barite-type EuSO4 was studied in r2SCAN+U, with Eu²⁺ and U = 5 eV, where its position of the lowest empty 4f level by r2SCAN+U equals 13.4 eV and its position of the highest filled 4f level by r2SCAN+U equals 2.4 eV.
EuCl2 [Fm-3m] was studied in r2SCAN+U, with Eu²⁺ and U = 5 eV, where its position of the lowest empty 4f level by r2SCAN+U equals 12.0 eV and its position of the highest filled 4f level by r2SCAN+U equals 1.7 eV.